Calculated properties

At the r2SCAN+rVV10 level, (NO2)8Rh(AsF6)7F6 (P-1, #2) (remark: the magnetic order is undecided) shows a magnetic moment per atom of 0.03 μB per atom.